DFT results

formula  symmetry  system  method  remark  result
4H-SiC  P6<sub>3</sub>mc, #186  As-B pair (As<sub>Si</sub>–B<sub>Si</sub>), 4H polytype, charge 0, on the Si site with 4 C at 1.88 to 1.89 Å and the Si site with 4 C at 1.89 to 1.90 Å, atom: As with 4 C at 1.93 to 1.94 Å, part of the defect  PBEsol ΔSCF on r2SCAN geometries  such values missed their lab check  core-level As 3d binding-energy shift (relative to As on Si's site at charge +1) -0.49 eV
isolated Al atom on a suspended pristine 1T-ZrS<sub>2</sub> monolayer  -  at the lowest-energy site  r2SCAN+rVV10  -  distance from the sheet's mid-plane 3.23 Å; Bader charge of Al 1.05 e; shortest Al-S distance 2.56 Å; shortest Al-Zr distance 3.38 Å
gas-phase ligand exchange Ga(CH3)3 + Al(N(CH3)2)3 → Ga(N(CH3)2)(CH3)2 + Al(N(CH3)2)2(CH3)  -  -  collision-limit rate theory on r2SCAN-D4//ωB97X-D3(BJ)  not checked against measurements; no saddle was found, and the real rate may be far lower; the pair may be trapped as a complex  log10 of an upper bound on the rate constant in cm³ molecule⁻¹ s⁻¹ (100 °C, high-pressure limit) -10.4; log10 of an upper bound on the rate constant in cm³ molecule⁻¹ s⁻¹ (200 °C, high-pressure limit) -10.0; log10 of an upper bound on the rate constant in cm³ molecule⁻¹ s⁻¹ (300 °C, high-pressure limit) -9.9; log10 of an upper bound on the rate constant in cm³ molecule⁻¹ s⁻¹ (400 °C, high-pressure limit) -9.7
GaN(0001), with NH2 on three in four of the top Ga atoms and NH3 on the rest  -  etch step *Ga + *NH2 + HI(g) → *Ga-I + NH3(g) (HI turning NH2 into NH3), 1.05 nm² cell  r2SCAN+rVV10  not checked against measurements; the polar slab has an unscreened field  reaction energy (from the separated reactants to the separated products, at the best site found) -0.98 eV; reaction energy (from the separated reactants to the adsorbed products, before desorption) -0.85 eV
Ge  Fd-3m, #227  Bi_Ge at the 90° Shockley partial, Burgers vector 1/6⟨112⟩, line along ⟨110⟩, glide plane (111), core structure: glide set, with the double-period reconstruction, one defect per 16.1 Å of line  HSE06 on r2SCAN geometries  not checked against measurements; an electronic state is unsure  most stable charge state (at the core, Fermi level at mid-gap) 1 e; most stable charge state (in the bulk, Fermi level at mid-gap) 1 e; transition level above the bulk valence band (+1/0, at the core) 0.57 eV
HfSiO4  I41/amd  F on O's site next to Ti on Hf's site, charge -1, spin 1, about Cs symmetry, nucleus: Ti with 7 O at 2.11 to 2.36 Å, part of the defect and with the most spin  DD-PBE0 on HSE06 geometries  transition-metal guests' couplings missed their lab check; the orbital term is left out, and may be large  axial ⁴⁷Ti hyperfine coupling b (A∥ = a + 2b) -4.99 MHz
bilayer of GaSe-type GaInTe2 (Te-Ga-In-Te from the bottom) on GaSe-type GaInTe2 (Te-In-Ga-Te from the bottom) sliding from AbbA BaaB to AbbA CbbC stacking  -  bottom-up stacking notation, uppercase anions  optB86b-vdW  not checked against measurements  lattice constant (fixed at the lone layer's) 4.192 Å
a free-standing (011) film of 8 cation layers cut from polar orthorhombic (Pca21) ZrO2  -  polar axis c, with 1 × (O replaced by NH) on each face per 38 Å² cell  r2SCAN+rVV10  not checked against measurements; it may have no barrier to the lower form; sensitive to the arrangement of H; only metastable  vacuum level at the polarization's positive face minus that at its negative face -1.07 eV
beta-Si<sub>3</sub>N<sub>4</sub>  -  C-vacancy pair (C<sub>Si</sub>–V<sub>N</sub>), 3-fold Si-coordinated N site, mean distance 1.73 Å, total magnetic moment 1 μB for q = 0 and 0 μB for q = -1, metastable configuration for q = -1  HSE06  such energies were too low in their lab check  vertical emission energy if radiative (electron capture at charge 0) 0.55 eV; vertical photoionization energy (electron release from charge -1) 3.47 eV; vertical emission energy if radiative (hole capture at charge -1) 2.30 eV; vertical photoionization energy (hole release from charge 0) 5.22 eV
pristine Ta(110)  -  ordered monolayer of the thiol C18H38S (R-SH → RS* + ½ H2, R = octadecyl)  optB88-vdW on rev-vdW-DF2 geometries  not checked against measurements; a small difference, which magnifies errors  reaction energy per added molecule (on going from 3.72 to 4.35 per nm², negative if favourable) -4.2 eV; reaction energy per added molecule (on going from 4.35 to 5.21 per nm², negative if favourable) -4.0 eV
chlorinated (-111) facet of m-HfO<sub>2</sub> carrying 9.2 Cl per square nanometre  -  ligand transfer Cl* + Hdmae → dmae* + HCl (dmae = 2-dimethylaminoethoxide), which hands dmae to a top Hf atom (originally bonded to 4 O and 3 Cl), surface area of 1.31 nm² per cell  r2SCAN+rVV10  includes the strain of a crowded layer  Bader charge of the reacting Hf atom at the transition state 2.66 e; Bader charge of the reacting Cl atom at the transition state -0.55 e; Bader charge of the reacting H atom at the transition state 0.47 e; Bader charge of the reacting O atom at the transition state -1.18 e
C_Si substitutional defect near the SiO<sub>2</sub>-on-4H-SiC polar-face interfaces (model 3)  -  3.2 Å into the 4H-SiC from interface 1, the Si face, (0001), of 4H-SiC against SiO2, at a site bonded to 4 C, Fermi level at the VBM of 4H-SiC, against graphite and Si  r2SCAN  one site in one model; not checked against measurements  formation energy (charge +1) 4.36 eV; formation energy (charge 0) 4.19 eV; formation energy (charge -1) 6.52 eV
N(CH<sub>3</sub>)<sub>3</sub>* → CH<sub>3</sub>N(CH<sub>2</sub>)CH<sub>3</sub>* + H* step on a η2-CuAl(001) slab with Al/Cu termination, Miller indices referred to axes b < c < a  -  -  harmonic transition-state theory on rev-vdW-DF2  this method missed its lab check on barriers  log10 of the forward rate constant in s⁻¹ (200 °C) -1.7; log10 of the forward rate constant in s⁻¹ (300 °C) 0.8; log10 of the forward rate constant in s⁻¹ (400 °C) 2.5; log10 of the backward rate constant in s⁻¹ (300 °C, per site at unit coverages) -0.3; log10 of the reaction probability per collision from the gas (300 °C) -6.0
Zn-substituted InAlP<sub>2</sub> (P-4m2, 12.5% of the In sublattice, dopant concentration 1.4×10²¹ cm⁻³)  -  ordered alloy phase, periodic dopants in the neutral charge state, undoped r2SCAN lattice vectors, spin-orbit effects omitted  HSE06 on r2SCAN geometries  not checked against measurements  energy of the conduction valley at 0.21 of the way from Γ to Z relative to the band edge (undoped host) 0.136 eV; change on doping in the energy of the conduction valley at 0.21 of the way from Γ to Z relative to the band edge -0.021 eV; energy of the conduction valley at R relative to the band edge (undoped host) 0.327 eV; change on doping in the energy of the conduction valley at R relative to the band edge -0.014 eV
Si–O bond-breaking reaction of the OH⁻ anion with the silylated oxide or low-κ film model cluster Si(OH)<sub>3</sub>-OSi(CH<sub>3</sub>)<sub>3</sub> in water  -  1 M etchant, 3 more waters treated explicitly, associative channel  r2SCAN-D4/SMD//B3LYP-D4  this method missed its lab check; the change with temperature is unreliable  log10 of the Eyring rate per bond in s⁻¹ (80 °C, 1 mol/L of etchant) 5.1
hafnium boride HfB<sub>2</sub>  P6/mmm, #191  Li diffusion via vacancies, replacing hafnium, with a hafnium-site vacancy as its partner  r2SCAN  -  Bader charge of Li (in the lowest state) 0.88 e; magnetic moment of Li (in the lowest state) 0 μB; relaxation volume (in the lowest state) -4.8 Å³; shortest Li-B distance (in the lowest state) 2.48 Å; shortest Li-Hf distance (in the lowest state) 3.11 Å